DFT results

compound, space group, case, functional, remark, result
hexagonal PbTaSe2 (lead tantalum selenide), "P-6m2, #187", r2SCAN lattice parameters and atomic positions, r²SCAN + Boltzmann transport with a constant mean free path, this method missed its lab check; the lattice has imaginary phonons at 295 K in one or more functionals; a component's sign depends on the scattering that is assumed; so anisotropic that a polycrystal's value can lie far from the mean, "low-field ordinary Hall constant at 295 K for a field applied along the a direction (positive if hole-like) 5.11 ×10⁻¹⁰ m³/C; low-field ordinary R_H (295 K, H ∥ c) 3.56 ×10⁻¹⁰ m³/C; ordinary R_H at 295 K (low-field limit, directional average, negative if electron-like) 4.59 ×10⁻¹⁰ m³/C"
orthorhombic Y-Zn compound Y3Zn11, "Immm, #71", "crystal structure from r²SCAN, cell edges a, b, c in order of increasing length", PBEsol + Boltzmann transport with a constant relaxation time, the same calculation in r2SCAN missed its lab check on Hall coefficients for a constant mean free path; a component's sign depends on the scattering that is assumed, "low-field ordinary Hall constant at 295 K for a field applied along the a direction (positive if hole-like) 2.04 ×10⁻¹⁰ m³/C; ordinary Hall effect (OHE) coefficient in a weak b-axis magnetic field at 295 K (negative for electrons) 0.371 ×10⁻¹⁰ m³/C; low-field ordinary R_H (295 K, H ∥ c) 2.46 ×10⁻¹⁰ m³/C; ordinary R_H at 295 K (low-field limit, directional average, negative if electron-like) 1.62 ×10⁻¹⁰ m³/C"
monoclinic W2As3 (tungsten arsenide), "C2/m, #12", "r²SCAN geometry, b < c < a setting", PBEsol + Boltzmann transport with a constant relaxation time, the same calculation in r2SCAN missed its lab check on Hall coefficients for a constant mean free path; a component's sign depends on the scattering that is assumed, "ordinary R_H at 295 K (low-field limit, directional average, negative if electron-like) -1.78 ×10⁻¹⁰ m³/C"
shandite-type Pb2Rh3Se2, -, r2SCAN lattice parameters and atomic positions, HSE06 + Boltzmann transport with a constant relaxation time, the same calculation in r2SCAN missed its lab check on Hall coefficients for a constant mean free path; the mean Hall coefficient's sign depends on the scattering that is assumed, "low-field ordinary Hall constant at 295 K for a field applied along the a direction (positive if hole-like) 9.53 ×10⁻¹⁰ m³/C; low-field ordinary R_H (295 K, H ∥ c) 6.68 ×10⁻¹⁰ m³/C; ordinary R_H at 295 K (low-field limit, directional average, negative if electron-like) 8.58 ×10⁻¹⁰ m³/C"